First-principles data

## 4H-SiC [P63mc], vanadium (V, which isn't a vacancy) on Si's site next to a vacancy of C, 4H polytype, charge -2, spin 1/2, on the hexagonal site of C and the quasi-cubic site of Si, about Cs symmetry, nucleus: Si with 3 C at 1.92 to 1.96 Å and 1 V at 2.58 Å, 2.58 Å from the atom with the most spin, mean of 2 alike
HSE06 results
remark: the isotropic part lacks core polarization
²⁹Si A-tensor principal component of least magnitude: 93.7 MHz
intermediate-magnitude principal value of the ²⁹Si hyperfine tensor: 95.2 MHz
largest-magnitude principal value of the ²⁹Si hyperfine tensor: 110 MHz